At the r²SCAN+rVV10 level, the band of the bend of OH bonded to Si (mixed with the Si-O stretch of OH bonded to Si; motion of the slab's own bonds; 2 modes per cell) at the reacting site before the step O-H* + SiMe3(NEt2) → O-SiMe2(NEt2)* + CH4 on alpha-cristobalite SiO₂ (101) surface carrying 4.9 × 10¹⁴ single silanols/cm² (1.6 nm² supercell) (remark: not checked against measurements) shows an IR intensity per cell with the field normal to the surface of 7.5 km/mol.